Computed values

| compound | symmetry | system | method | remark | electron band mass [m_e] |
|---|---|---|---|---|---|
| MoSSe | R3m, no. 160 | isolated sheet, 2 monolayers | HISS | - | 0.41 |
| Sr2WO5 | C2 | - | LAK | doubtful | 2.88 |
| Cs2UI5Br | I4mm | - | r2SCAN meta-GGA | doubtful: the gap is so narrow that the bands may be inverted | 2.68 |
| ZrTi3Ni4Ge4 | P-43m | - | r2SCAN+rVV10 | - | 0.87 |
| Ca2AlGa3B4O14 | R3, no. 146 | - | BEEF-vdW | - | 0.64 |
| MgSn3PbSe5 | Cm, no. 8 | - | r2SCAN meta-GGA | doubtful: the gap is so narrow that the bands may be inverted | 0.23 |
| LuBiO4 | C2/c | - | r2SCAN meta-GGA | - | 0.29 |
| Al3Ga3PAs5 | R3, no. 146 | - | GGA-PBEsol | - | 0.09 |
| FeSi-type OsSi | P213 | - | HSE06 hybrid DFT | doubtful: two programs disagree under PBEsol | 1.58 |
| ordered K1.25Na0.75O | Imm2, no. 44 | - | GGA-PBEsol | - | 0.35 |
| YTlSeTe | P-6m2 | - | r2SCAN meta-GGA | doubtful | 0.42 |
| Cs3RbPb4Br12 | Im-3m, no. 229 | - | SCAN | - | 0.22 |
| ZnSbI | Cmcm, no. 63 | - | DFT-LDA | - | 0.12 |
| MgZnBiSbN4 | Pc, no. 7 | - | GGA-PBEsol | - | 0.67 |
| Cd3Zn3S4Se2 | Cm, no. 8 | - | GGA-PBEsol | - | 0.11 |
| BeZnGe2N4 | Ama2, no. 40 | - | vdW-DF2 | - | 0.23 |
| Y4Al3GaO12 | P-1 | - | HLE16 | - | 1.41 |
| Cs2CoS2F | P-3m1, no. 164 | - | HSE06 hybrid DFT | doubtful: a label or description may not fit the structure that was computed | 0.83 |
| InAlBP3 | Pmn21, no. 31 | - | r2SCAN meta-GGA | - | 0.37 |
| Rb2PdCl3I | Amm2, no. 38 | - | r2SCAN meta-GGA | - | 0.90 |
| TaNbI6Br2 | C2, no. 5 | - | rVV10 | doubtful: the gap is so narrow that the bands may be inverted | 1.20 |
| Al2GeSe | I-42d, no. 122 | - | GGA-PBEsol | - | 0.32 |
| CsRbBr2F2 | Cmcm, no. 63 | - | r2SCAN meta-GGA | - | 1.42 |
| Cs2HfCl5I | I4mm | - | DFT-LDA | doubtful | 1.73 |
| Zn4SSePo2 | I-42m, no. 121 | - | r2SCAN meta-GGA | - | 0.06 |
| Li8SrCaBi4 | P2/m, no. 10 | - | LDA (VWN) | doubtful | 0.32 |
| SnGe5S4Se8 | - | sheet | r2SCAN+D3(BJ) | - | 0.29 |
| Sn2GeSi3N8 | Cc | - | r2SCAN meta-GGA | - | 0.38 |
| Mg2Cd3Se2Te3 | Imm2, no. 44 | - | r2SCAN+rVV10 | - | 0.15 |
| In4AlPAs4 | I-4m2, no. 119 | - | r2SCAN+D3(BJ)-ATM | - | 0.05 |
| Li2SrAsH | Cmcm, no. 63 | - | LDA (VWN) | - | 0.71 |
| Mg4HgSeTe4 | Imm2 | - | GGA-PBEsol | - | 0.16 |